First-principles data

At the hybrid DFT (HSE06) level, the (10-10) surface of CaLa2Te3 (P-3m1) (3.9 Å film) shows a density of states within about 0.2 eV of the Fermi energy of 0.949 states/eV per atom. At the hybrid DFT (HSE06) level, Cd3Zn2S3Te2 (No. 119) shows a unit-cell parameter a of 4.227 Å, a lattice parameter c of 29.96 Å, a calculated density of 5.084 g/cm^3, a nearest-neighbor distance averaged over all atoms of 2.537 Å and a smallest interatomic separation of 2.438 Å. According to r²SCAN+SOC, the neutral Y vacancy (V_{Y}) (next to 4 Sc and 8 Y) in MgY2Sc (No. 99) (pure-element reservoirs, 32-atom supercell) (remark: doubtful: it includes the strain energy of another functional's geometry) has a ΔEf of 2.3 eV. According to rev-vdW-DF2, the (11-20) surface of B2PSb (R3m) (3.5 Å film) has an ionization energy of 5.5 eV. At the PET-MAD-S 1.6 (machine-learned potential) level, the neutral La vacancy (V_{La}) in La2Ir2Pt2P3 (No. 119) (pure-element reservoirs, 36-atom supercell) shows a ΔEf of 4.1 eV. At the hybrid DFT (HSE06) level, the NbNi4(1 0 0) surface (No. 74) (7.6 Å thick) (remark: doubtful: it includes the strain energy of another functional's geometry) shows an E_surf of 2.4 J m-2. According to DFT (r2SCAN), Hf2NbC3 (No. 139) has a volume of 12 Å³/atom. At the vdW-DF-cx level, a neutral Sb vacancy in Au2InSn2Sb (R3m) (24-atom cell) shows a density of states within about 0.4 eV of the Fermi energy of 0.422 states/eV per atom. At the DFT-LDA level, a two-dimensional (2D) nanosheet of zirconium disulfide (No. 166) (thickness 1 layer) shows a cleavage energy Ecl of 0.2 J m-2. According to DFT (r2SCAN), a Te atom occupying a Se lattice site (Te_{Se}) (next to 2 Ba, 1 Ca and 3 Sr) in BaSr2CaSe4 (No. 10) (substituted fraction x = 1/16) has a ΔE_sub of 0.9 eV. At the PET-OMat-S (machine-learned potential) level, a neutral B interstitial (B_{i}) in CaPd2P2 (No. 10) (pure-element reservoirs, 30-atom supercell) shows a ΔEf of 2.4 eV. At the DFT (r2SCAN) level, the Pd8AgZn2(0 0 1) surface (No. 71) (11.9 Å thick) shows a computed bandgap energy of 0.0 eV.